Nb4Co3Ir5 [P2/m, monoclinic] was studied in PET-OMat-S (machine-learned potential) (remark: doubtful: the cell and its end members may not have kept one structure), where its energy of mixing from NbCo2 and NbIr2 in the Fd-3m structure equals -85.42 meV/atom.